Simulation summary

SrRuSi3 [I4mm], (100) surface, 6.3 Å film
functional: HSE
remark: doubtful: it includes the strain energy of another functional's geometry
surface energy γ: 1.05 J/m²

NbVMo8Si6 [C2], neutral Si vacancy (next to 8 Mo, 1 Nb and 1 V), 32-atom cell, from the pure elements
functional: GGA-PBEsol
defect formation enthalpy ΔHf: 3.57 eV

RhPdZnGa [P4mm]
functional: GGA-PBEsol
mean density of states in a window of roughly ±0.2 eV centred on EF: 0.326 states/eV per atom
Fermi-surface average of vF: 5.842 10⁵ m/s
modulus of rigidity (Hill average): 53.07 GPa
VRH Young's modulus: 145.5 GPa
elastic constant C11: 216.7 GPa
elastic constant C12: 181.4 GPa

InAlS2 [C2/m, No. 12]
functional: HSE
mean density of states in a window of roughly ±0.4 eV centred on EF: 0.041 states/eV per atom

In3P2As [Pmn2_1, No. 31]
functional: GGA-PBEsol
V/N: 26.3 Å^3/atom

CuC2N3 [Cmcm, No. 63], Fe incorporated on the Cu sublattice, 1 in 6
functional: rev-vdW-DF2
remark: doubtful
total spin magnetic moment of the cell: 2.999 μB
largest single-site spin moment (m_max): 2.774 μB

Ni2Ag2In5Bi [P3m1, No. 156], Pb incorporated on the In sublattice (6-fold site), 1 in 15
functional: HSE
mean density of states in a window of roughly ±0.4 eV centred on EF: 0.344 states/eV per atom

Au3O4 [P21/c]
functional: r²SCAN+rVV10
mean density of states in a window of roughly ±0.4 eV centred on EF: 0.366 states/eV per atom

Pb3SnS4 [Pmn2_1, No. 31]
functional: r²SCAN0
calculated largest gap near EF: 1.647 eV
calculated E_gap (HOMO-LUMO): 1.647 eV

MgPd5Te [P4/mmm, No. 123], neutral Te-site vacancy, 28-atom cell
functional: r²SCAN
mean density of states in a window of roughly ±0.4 eV centred on EF: 0.494 states/eV per atom

Mg2Cd5HgTe8 [Cm]
functional: M06-SX
calculated largest gap near EF: 1.766 eV
calculated E_gap (HOMO-LUMO): 1.766 eV

Cd3Y3Au2Ag [P-62m, No. 189]
functional: r²SCAN
K0: 84 GPa